[GW (G0W0 from r2SCAN)] 3R-AgGaO2, Fe(Ga) defect, 1 out of 13: calculated width of the largest electronic gap close to EF = 2.033 eV, calculated energy of the lowest unoccupied state relative to the highest occupied state = 2.033 eV [expt.: undoped AgGaO2 (α, delafossite, R-3m): band gap 2.38 eV]
[r2SCAN+D3(BJ)-ATM] HfN3Nb2 in P-6m2, no. 187, H(N) defect (site 1 of 3), 1 out of 24: density of states N(E) averaged over approximately EF ± 0.4 eV = 0.292 states/eV per atom